crystal & space group & system & theory & remark & result \\
\hline
HfTi2Si2 & P4/mbm, no. 127 & neutral vacancy on the Ti sublattice, 30-atom cell & DFT-PBEsol & - & DOS within ~0.4 eV of E_F 0.731 states/eV per atom \\
Fe2CoPd & P4/mmm, no. 123 & - & DFT-PBEsol & - & DOS within ~0.4 eV of E_F 0.839 states/eV per atom; spin polarization P close to the Fermi level -61.36 %; maximum local spin moment 3.013 μB \\
Y3AlO6 & R-3 & neutral Li interstitial, 40-atom cell & DFT-HSE06 & doubtful & total spin magnetic moment of the cell 0.000 μB; maximum local spin moment 0.000 μB \\
YHf4Co5 & P4/mmm, no. 123 & - & MACE-MPA-0 (machine-learned potential) & - & elastic constant C44 42.07 GPa; Poisson's ratio (Hill) 0.320; longitudinal acoustic velocity (polycrystalline average) 4.136 km s⁻¹; transverse wave speed c_T in a polycrystalline solid 2.127 km s⁻¹; Debye temperature from elastic constants 280.1 K \\
Zr4NbCN4 & R-3m, no. 166 & neutral vacancy on the Zr sublattice (next to 6 N), 30-atom cell & HSE12 & - & DOS within ~0.4 eV of E_F 0.172 states/eV per atom \\
L10 FeNi & P4/mmm & - & WC & doubtful: it includes the strain energy of another functional's geometry & ΔH_mix from the Fm-3m end members Ni and Fe -82.63 meV/atom \\
Ba2TaO4(001) surface & I4/mmm, no. 139 & 6.6 Å film & DFT-r2SCAN & - & calculated band-gap energy 0.0 eV \\
WInO4 & P21/c, no. 14 & - & HISS & - & DOS within ~0.4 eV of E_F 0.294 states/eV per atom \\
HoCd2 & P6/mmm, no. 191 & - & GAM & - & net spin moment 1.2 μ_B/atom \\
Ru4IrNi2 & P3m1, no. 156 & - & SevenNet-0 (machine-learned potential) & - & incompressibility 253 GPa \\
Mg3RhCu2 & P-3m1 & (10-10) surface, 7.6 Å film & BEEF-vdW & - & work function Φ 3.9 eV \\
Hf2ZrAgN & P4/mmm, no. 123 & - & DFT-PBEsol & - & DOS within ~0.4 eV of E_F 0.545 states/eV per atom \\
Ti3SnC & P4/mbm & (100) surface, 11.8 Å film & DFT (LDA) & - & calculated band-gap energy 0.0 eV \\
K2OsO2Cl4 & I4/mmm & (101) surface, 21.7 Å film & HISS & - & calculated minimum direct band gap 4.167 eV \\
Y3Ru2Au & P4/mmm & Cd substituting for Au, 1 in 4 & optB86b-vdW & - & DOS within ~0.4 eV of E_F 0.541 states/eV per atom \\
SrMgGaGe2 & I-4m2, no. 119 & - & DFT-PBEsol & - & incompressibility 52 GPa \\
Hf2TiSi2 & P4/mbm & - & optB88-vdW & - & DOS within ~0.4 eV of E_F 0.799 states/eV per atom \\
Cs2Te3(100) surface & Immm, no. 71 & 8.8 Å film & LAK & - & VBM depth below vacuum 3.5 eV \\
Nb7Mo & P4/mmm & neutral Nb vacancy (site 1 of 4), 32-atom cell & HSEsol & - & DOS within ~0.4 eV of E_F 1.000 states/eV per atom \\
HfTiN2 & P63/mmc & neutral Hf vacancy, 32-atom cell & LAK & - & DOS within ~0.4 eV of E_F 0.303 states/eV per atom \\
Mg2HfO4 & C2/m & (100) surface, 5.3 Å film & r2SCAN+rVV10 & - & calculated band-gap energy 4.6 eV \\
MgVN2(11-20) surface & R-3m, no. 166 & 5.8 Å film & r2SCAN+D3(BJ)-ATM & - & work function Φ 3.3 eV \\
Hf8Ga2C3N3 & P-3m1, no. 164 & neutral vacancy on the N sublattice (site 2 of 2), 48-atom cell & DFT-PBEsol & - & DOS within ~0.4 eV of E_F 0.305 states/eV per atom \\
YSc4N5(100) surface & I4/m, no. 87 & 14.4 Å film & DFT-PBEsol & - & electron affinity χ 3.3 eV \\
PdNb2S6 & C2/m, no. 12 & neutral Pd-on-S antisite defect (site 2 of 3), 27-atom cell & rVV10 & - & DOS within ~0.4 eV of E_F 0.198 states/eV per atom \\
AuAlS2(101) surface & P42/m, no. 84 & 8.3 Å film & WC & - & electron affinity χ 3.4 eV \\
ordered Cd0.375Zn0.625S0.5Te0.5 & P3m1, no. 156 & Te-site Sb (site 4 of 4), 1 in 12 & DFT-r2SCAN & - & energy of substitution 1.4 eV \\
Y2NBi & P4/nmm & (100) surface, 6.8 Å film & r2SCAN+rVV10 & - & DOS within ~0.2 eV of E_F 0.160 states/eV per atom \\
Z-phase TaCrN & P4/nmm & (110) surface, 8.5 Å film & PBEsol+DMFT & - & maximum dynamically screened moment of a d shell in the paramagnetic state 0.317 μB; max. d-shell μ_inst 2.038 μB; QP mass enhancement 1.227 \\
Na2ZnPH(100) surface & P21/m, no. 11 & 6.0 Å film & HISS & - & calculated minimum direct band gap 1.614 eV \\
YFBr2 & - & Br-site Te in a sheet, 1 in 18 & HSEsol & - & calculated largest gap near E_F 1.935 eV; calculated gap between the highest occupied and lowest unoccupied levels 1.935 eV; total spin magnetic moment of the cell 1 μB; maximum local spin moment 0.600 μB \\
SnZnSeTe & P63mc, no. 186 & sheet, 2 layers & rVV10 & doubtful & VBM depth below vacuum 6.0 eV \\